Simulation summary

Task: estimate the PBE+D3(BJ) result for the (11-20) surface of Al2PAs (R3m) (9.9 Å thick film).
Answer: ionization potential 5.5 eV

Q: What does PBEsol+D3 give for a 2D sheet of CuSbPCl (P3m1) (1L nanosheet) (remark: doubtful)?
A: The ionization potential is 6.2 eV.

Q: What does HSE03 give for a 2D sheet of WSeTe (P63mc) (3-layer) (remark: doubtful)?
A: The ionization potential is 3.5 eV.

Task: estimate the PBE0@PBE result for a 2D sheet of GeP (C2/m) (1L nanosheet).
Answer: ionization potential 6.3 eV